crystal; symmetry; case; theory; remark; result
nickel ditelluride (NiTe₂); -; (10-10) film, about 10 Å thick; DFT-PBEsol; -; near-Fermi-level density of states (DOS, window half-width ≈ 0.2 eV) 0.552 states/eV per atom
tetragonal AgF₆PdRb₂; I4/mmm, #139; -; DFT-r2SCAN; -; near-Fermi-level density of states (DOS, window half-width ≈ 0.2 eV) 0.361 states/eV per atom
TiTaNbC3; I4mm; (110) surface, 6.7 Å film; DFT-PBEsol; -; near-Fermi-level density of states (DOS, window half-width ≈ 0.2 eV) 0.242 states/eV per atom
NiTe; R-3m; -; LDA (VWN); -; "near-Fermi-level density of states (DOS, window half-width ≈ 0.2 eV) 0.650 states/eV per atom; mean magnitude of the group velocity on the Fermi surface 5.288 10⁵ m/s"
orthorhombic GeNiPtSi; Pmn2₁, #31; (1 0 0) face, 7.1 Å film; DFT-PBE; -; near-Fermi-level density of states (DOS, window half-width ≈ 0.2 eV) 0.456 states/eV per atom
tetragonal indium metal (In); I4/mmm, #139; (0 0 1) face, 6.8 Å film; DFT (LDA); -; near-Fermi-level density of states (DOS, window half-width ≈ 0.2 eV) 0.545 states/eV per atom
trigonal Ni₂Pd; P-3m1, #164; (10-10) face, 9.1 Å film; DFT-PBE; doubtful; "near-Fermi-level density of states (DOS, window half-width ≈ 0.2 eV) 1.623 states/eV per atom; maximum local spin moment 0.838 μ_B"
tetragonal B₂V₃; P4/mbm, #127; (1 0 0) face, 11.4 Å film; DFT-r2SCAN; -; near-Fermi-level density of states (DOS, window half-width ≈ 0.2 eV) 0.558 states/eV per atom